First-principles data

ζ′-Ag2Ga
functional: DFT (r2SCAN)
Fermi-level density of states: 0.31 per eV per atom

DyAl [Pm-3m]
functional: DFT (r2SCAN)
Fermi-level density of states: 0.31 per eV per atom